Calculated properties

| formula | space group | theory | remark | hole conductivity effective mass (directional harmonic mean) [m_0] |
|---|---|---|---|---|
| BaCaZnSe3 | Cmcm | MVS | - | 0.581 |
| KLiSe | Pnma | optPBE-vdW | - | 0.789 |
| VCsOCl4 | C2 | r2SCAN | doubtful | 3.951 |
| ordered In2S2Te0.5Se0.5 | Imm2 | LDA | doubtful | 2.754 |